DFT results

In experiments on FeGe2 (I4/mcm), the ordered moment is 1 μB (for Fe, 4.2 K, approximate). Calculations on CuAl2-type FeGe$_{2}$ with r2SCAN meta-GGA yield an electronic density of states near the Fermi level (within about 0.4 eV) of 0.402 states/eV per atom, a spin polarization around the Fermi energy of -4.91 % and a largest atomic spin magnetic moment of 2.018 μB.
Calculations on a (100)-oriented film of Sc$_{2}$Se (ca. 7 Å thick, outermost scandium exchanged for silver) with r2SCAN meta-GGA yield an electronic density of states near the Fermi level (within about 0.2 eV) of 0.503 states/eV per atom.